Computed values

## AgCdInS3 (R3m)
DFT-r2SCAN results
energy of formation: -0.6 eV/atom

## BN: monolayer hexagonal BN with 1 C and 1 O added, and 3 B removed, structure 478b2c
PBEsol results
energy from the start: -9.62 eV